Within r2SCAN+rVV10, Hg2(H4TeO6)(H6TeO6)·2H2O [P-1] is found to have a per-atom electron population of the occupied Hg(5d) states of 9.9, a normalized first moment of the occupied Hg 5d projected density of states about the VBM of -4.51 eV, a per-atom electron population of the occupied H(1s) states of 0.3, a normalized first moment of the occupied H 1s projected density of states about the VBM of -6.69 eV, a per-atom electron population of the occupied Te(5s) states of 0.7 and a normalized first moment of the occupied Te 5s projected density of states about the VBM of -10.62 eV.
Hf2Pt2Sn [P4/mbm] was studied in r²SCAN, where its per-atom electron population of the occupied Sn(5p) states equals 2.9 and its tin 5p band centre (filled states only, Fermi level at zero) equals -3.78 eV.
MgPuI6 [P-31m] was studied in r2SCAN+rVV10, where its per-atom electron population of the occupied Pu(6d) states equals 2.4, its per-atom electron population of the occupied Pu(5f) states equals 5.1, its normalized first moment of the occupied Pu 5f projected density of states about the VBM equals -1.59 eV, its per-atom electron population of the occupied I(5p) states equals 5.3 and its normalized first moment of the occupied I 5p projected density of states about the VBM equals -1.59 eV.
La4CoAl [P21/m] was studied in r²SCAN, where its per-atom electron population of the occupied La(5d) states equals 2.3, its lanthanum 5d band centre (filled states only, Fermi level at zero) equals -1.41 eV, its per-atom electron population of the occupied La(4f) states equals 0.2, its lanthanum 4f band centre (filled states only, Fermi level at zero) equals -1.13 eV, its per-atom electron population of the occupied Co(3d) states equals 7.9 and its cobalt 3d band centre (filled states only, Fermi level at zero) equals -1.67 eV.